subsurface chlorine occupying an interstitial position in Si-terminated TaSi$_{2}$(10$\bar{1}$2) (areal chlorine concentration 1.0 nm⁻², lowest-energy configuration with the atom 2.15–4.3 Å below the surface) was studied in r²SCAN+rVV10 on rescaled rev-vdW-DF2 geometries (remark: the same calculation in rev-vdW-DF2 missed its lab check on pure metals; metastable, as a structure with a displaced host atom lies over 1 eV lower; reference state: a host atom moved far off its site), where its energy relative to adsorbed Cl equals 8.61 eV.